| crystal | symmetry | system | theory | remark | result |
|---|---|---|---|---|---|
| InAu2Al2P5 | C2221 | - | optPBE-vdW | - | density of states within about 0.4 eV of the Fermi level 0.400 states/eV per atom |
| MgCdZn₄O₆ | P3m1 | - | r2SCAN | - | calculated band gap 0.68 eV |
| C₄H₇I₂NS₂ | Cc | under an applied pressure of 2.5 GPa | PBEsol+D3 | doubtful | mean electron mass 2.83 electron masses |
| HfPt₂Se₅Te | Cm | - | r²SCAN+rVV10 | - | calculated band gap 0.64 eV |
| Li4SrAs2 | R-3m | - | LAK | - | energy of formation -0.91 eV per atom |
| V3Ta2Al | P4/mmm | - | PBEsol | - | elastic constant C33 282.6 GPa; elastic constant C44 56.55 GPa; Poisson's ratio (Hill average) 0.339; longitudinal speed of sound in a polycrystal 5.134 km/s; transverse speed of sound in a polycrystal 2.537 km/s; elastic Debye temperature 344.3 K |
| Cd2ZnS2Se | P3m1 | at 1.5 GPa | r2SCAN | - | volume 23.9 Å³ per atom |
| Hf₂IrRhCo₂Ga₂ | P4̄m2 | - | BEEF-vdW | - | density of states within about 0.2 eV of the Fermi level 0.351 states/eV per atom; spin polarisation near the Fermi level 71.83 %; largest spin moment on one atom 0.989 μB |
| ScRu₂P₂ | I4/mmm | - | PBEsol+DMFT | - | calculated band gap 0.00 eV |
| Pd₉Ni₂S | P4/mmm | - | MACE-MPA-0 (machine-learned potential) | without LO-TO splitting | top optical phonon 209 cm⁻¹ |
| Ti₄C₃ | R3̄m | - | rVV10 | - | density of states within about 0.2 eV of the Fermi level 0.437 states/eV per atom |
| Sr₂TiPtO₆ | I4/m | - | r2SCAN | - | calculated band gap 1.28 eV |